crystal & space group & functional & shear modulus (Hill average) [GPa] & Young's modulus (Hill average) [GPa] & Poisson's ratio (Hill average) & longitudinal speed of sound in a polycrystal [km/s] & transverse speed of sound in a polycrystal [km/s] & elastic Debye temperature [K] \\
\hline
Ti2V4MoWGe4 & Cm & MACE-MPA-0 (machine-learned potential) & 54.70 & 146.4 & 0.338 & 5.236 & 2.588 & 352.8 \\